Computed values

low-density a-InGaZnO4 model with ρ = 5.24 g·cm⁻³, Zn atom (neighbours O at 1.83, 1.91 and 2.08 Å; nearest metal Ga at 2.68 Å; 2.15 Å from the defect) at an O vacancy (charge +1; the missing O was bonded to 2 Ga and 2 Zn; nearest metals Ga at 1.7 Å, Zn at 2.1 Å, Zn at 2.3 Å, Ga at 2.6 Å and Zn at 3.5 Å) by HSE06 on r2SCAN geometries (remark: a learned potential made the glass; the structure isn't a minimum in HSE06; this form is never the stable one in HSE06) → s-channel spin population in the atom's projector augmented-wave sphere 0.009 electrons, n_p↑ − n_p↓ within the atomic PAW sphere 0.020 electrons, l = 2 spin population in the atom's PAW augmentation sphere 0.010 electrons